Ca2ZnGe (space group Fm-3m) | PET-OMat-S (machine-learned potential) | longitudinal speed of sound in a polycrystal 4.554 km/s | transverse speed of sound in a polycrystal 2.838 km/s | elastic Debye temperature 320.9 K
Sc2Pt6B (space group Fm-3m) | PET-MAD-S 1.6 (machine-learned potential) (remark: doubtful: the cell is unstable against strain in DFT) | longitudinal speed of sound in a polycrystal 3.848 km/s | transverse speed of sound in a polycrystal 1.522 km/s | elastic Debye temperature 207.1 K
cubic Hg4STe3 (space group P-43m, No. 215) | PBEsol | longitudinal speed of sound in a polycrystal 2.775 km/s | transverse speed of sound in a polycrystal 1.206 km/s | elastic Debye temperature 127.5 K
BaB6 (space group Pm-3m) | r2SCAN | longitudinal speed of sound in a polycrystal 8.804 km/s | transverse speed of sound in a polycrystal 5.670 km/s | elastic Debye temperature 830.6 K [expt.: Debye temperature 824 K]